Simulation summary

monoclinic In₆Al₄P₇NAs₂ [Pm, #6] by r²SCAN (remark: doubtful: the cell and its end members may not have kept one structure) => alloy formation enthalpy from the R3m parent compounds In₃Al₂N₄As and In₃Al₂P₄As 70.95 meV per atom
monoclinic In₃Al₂PN₃As [Pm, #6] by PET-OMAD-S (machine-learned potential) (remark: doubtful: the cell and its end members may not have kept one structure) => alloy formation enthalpy from the R3m parent compounds In₃Al₂N₄As and In₃Al₂P₄As 86.77 meV per atom